Calculated properties

Task: estimate the transition-state theory on RPBE with PBEsol's prefactor result for Sb adatom at a close-packed Nb(110) step (remark: the same calculation in r2SCAN+rVV10 missed its lab check on barriers; the slab's magnetism may be an artefact).
Answer: single-path hop rate of a step-attached adatom along the step foot at 25 °C 2100 s⁻¹, single-path hop rate of a step-attached adatom along the step foot at 100 °C 140000 s⁻¹, single-path hop rate of a step-attached adatom along the step foot at 250 °C 1.6e+07 s⁻¹ and single-path hop rate of a step-attached adatom along the step foot at 400 °C 2.2e+08 s⁻¹